Simulation summary

Crystal	Symmetry	Case	Method	Remark	Result
In3TiSn2O6	C2/c	-	HSE06 hybrid DFT	doubtful	spin polarisation near the Fermi level 9.98 %; largest spin moment on one atom 0.654 μB
Fe3Ni7	No. 12	(001) plane strained biaxially by +4.5%, remaining dimensions unchanged	DFT (PBEsol)	-	spin polarisation near the Fermi level -63.50 %; largest spin moment on one atom 2.957 μB; energy relative to the unstrained cell 60.08 meV/atom; mean in-plane stress, positive in tension 17.83 GPa